We ran LAK on K2Ru4As3P (Amm2) and found that its DOS within ~0.2 eV of EF is 0.462 states/eV per atom.
When Ru7Al intermetallic (P-6m2) is calculated with r²SCAN+rVV10, the DOS within ~0.2 eV of EF is 0.759 states/eV per atom.
We ran DFT-PBEsol on nickel indium selenide (Ni3In2Se2) (R-3m) (biaxially strained by -1% in the (0001) plane) and found that its DOS within ~0.2 eV of EF is 0.522 states/eV per atom, its strain energy per atom is 1.745 meV/atom and its direction-averaged in-plane stress σip (positive for tension) is -1.646 GPa.
When Mg2Sc2Co intermetallic (I4/mmm) (pressure: 8 GPa) is calculated with BEEF-vdW (remark: doubtful), the DOS within ~0.2 eV of EF is 0.504 states/eV per atom.
We ran DFT-r2SCAN on Nb6V (R-3) and found that its DOS within ~0.2 eV of EF is 1.440 states/eV per atom.
We ran HISS on Fe3Co4Sn2 intermetallic (P-3m1) (keeping the Fe3Co4Ge2 lattice) and found that its DOS within ~0.2 eV of EF is 0.248 states/eV per atom, its DOS spin polarization near EF is -21.28 % and its maximum spin magnetic moment on a single atom is 3.300 Bohr magnetons.
We ran DFT-r2SCAN on NbAg5 intermetallic (P4/mmm) and found that its DOS within ~0.2 eV of EF is 0.554 states/eV per atom.
We ran rSCAN on SrMgAl4 intermetallic (P6/mmm) and found that its DOS within ~0.2 eV of EF is 0.471 states/eV per atom.
When RuCo2NiIrAl5 (Amm2) is calculated with r²SCAN+rVV10 (remark: doubtful: the cells may be in different spin or electronic states, so their differences needn't come from the stated change), the DOS within ~0.2 eV of EF is 0.284 states/eV per atom.
When TiMo6Cr intermetallic (Cmmm) is calculated with DFT-PBEsol, the DOS within ~0.2 eV of EF is 0.496 states/eV per atom, the arithmetic mean of the Voigt and Reuss shear moduli is 111.4 GPa, the modulus of elasticity (Hill average) is 292.0 GPa, the Poisson's ratio νH in the Hill approximation is 0.311, the polycrystalline P-wave velocity is 6.541 km/s and the transverse elastic wave velocity in the polycrystal is 3.427 km/s.
When lanthanum iron aluminum oxide (LaFe2AlO6) (P4/mmm) is calculated with DFT-PBEsol, the DOS within ~0.2 eV of EF is 0.421 states/eV per atom, the DOS spin polarization near EF is -44.13 % and the maximum spin magnetic moment on a single atom is 2.408 Bohr magnetons.
We ran rSCAN on Ti6IrPt (Pm-3) and found that its DOS within ~0.2 eV of EF is 1.268 states/eV per atom.